Computed values

Task: estimate the r2SCAN result for a dangling bond on an N atom bonded to three Ga, near SiO2/polar-GaN interfaces (1.0 Å into the GaN from interface 2, the N face, (000-1), of GaN against SiO2, total charge 0, reaction: N• + H2 → N-H + H) (remark: one path at one site in one model; the reactants have a lower arrangement; not checked against measurements).
Answer: energy of the initial state with respect to the neutral dangling bond plus free H2 0.72 eV